DFT results

HSEsol predicts that a sheet of InSiTeS₂ has a CBM depth below vacuum of 4.17 eV.

GGA-PBEsol gives a neutral missing gallium atom (3-fold site) in monoclinic Ca₃Mg₂Ga₄ [#12] (27-atom cell) an average nearest-neighbor outward relaxation at the defect site of -0.146 Å and a maximum change in position of a host atom of 0.654 Å.

HSE gives monoclinic CaGa₄ [#12] a computed energy band gap of 0.00 eV.

LC-ωPBE gives hexagonal AuCoO₂ [#194] a computed max. energy gap near E_F of 5.766 eV and a computed gap between the highest occupied and lowest unoccupied levels of 5.766 eV.

PET-MAD-S 1.6+D3(BJ) (machine-learned potential) predicts that Ga6P5As [P31m] (remark: without LO-TO splitting) has a highest-frequency Γ mode without LO–TO splitting of 379 cm^-1.

LDA predicts that the (010) surface plane of monoclinic HgZn₂Se₃ [#9] (6.2 Å film) has a CBM depth below vacuum of 4.01 eV.

HISS predicts that a sheet of trigonal TeAsCl [#156] (2 layers) has a computed energy band gap of 0.81 eV.

r²SCAN gives the (10-10) surface of Nb4V2Mo3 [P-3m1] (15.5 Å film) a computed energy band gap of 0.00 eV.